At the rev-vdW-DF2 level, the reaction CH2C(O)CHC(CH)O* + O* → CH2C(O)CHC(C)O* + OH* on Ru(10-11) shows a C-H bond length in the transition state (breaking bond) of 1.40 Å, a H···O distance in the TS geometry (bond making) of 1.20 Å, a TS imaginary mode frequency with a frozen slab (absolute value) of 1353 cm^-1, a transition-state net Bader charge of the adsorbate of -2.00 e and a zero-point energy contribution to the forward activation barrier of -0.12 eV.